Calculated properties

Li4CuFeO4 (space group P2/m); MACE-MPA-0 (machine-learned potential); volume per atom: 10.0 Å³/atom